{"formula": "Ti2Ga2La8O19", "sg": "Pm", "xc": "DFT-HSE06", "remark": "without LO-TO splitting", "top optical phonon [cm⁻¹]": 819}
{"formula": "NdO", "sg": "Fm-3m", "xc": "DFT-r2SCAN", "remark": "4f moments left out", "net moment [μB per atom]": 0.00}